First-principles data

| formula | symmetry | measured | theory | remark | elastic Debye temperature [K] |
|---|---|---|---|---|---|
| InGaAl2Sb4 | Cm | - | PET-MAD-S 1.6 (machine-learned potential) | - | 242.1 |
| TaW3 | Fm-3m | - | PET-MAD-S 1.6 (machine-learned potential) | - | 314.5 |
| Sr2ZrTiO6 | P4/m | - | rigid-ion Morse (force field) | - | 602.5 |
| SnGeSi2O8 | P1 | - | SevenNet-0 (machine-learned potential) | - | 328.8 |
| TiSiN2O | P21 | - | DFT (PBE) | - | 565.2 |
| RuRh | P4/mmm | - | DFT (PBE) | - | 529.3 |
| Ga3Al2AsSb4 | Imm2 | - | PET-OMAD-S (machine-learned potential) | - | 261.2 |
| In3GaAs2Sb2 | Pmm2 | - | DFT (PBEsol) | doubtful | 223.1 |
| Li4SrN2 | I41/amd | - | WC | - | 496.3 |
| InGaAl3B3N8 | Pm | - | PET-OMAD-S (machine-learned potential) | - | 808.2 |
| L12 Pd3Pt | - | - | EAM (force field) | - | 279.3 |
| Si3Ge | P-4m2 | - | DFT (PBEsol) | - | 519.7 |
| SnPbTe2 | P4/mmm | Pb0.50Sn0.50Te (alloy, NaCl structure, Fm-3m): Debye temperature = 181.7 K (from elastic constants, from room-temperature elastic constants) | SevenNet-l3i5 (machine-learned potential) | - | 179.4 |
| Y2TaNbO8 | Immm | - | MACE-MPA-0 (machine-learned potential) | - | 488.1 |
| Al4PSb3 | Amm2 | - | DFT (PBEsol) | - | 315.2 |
| 3C-SiC | F-43m | Debye temperature = 1200 K (3C, quoted as acoustic-phonon Debye temperature, approximate) | AM05 | - | 1146 |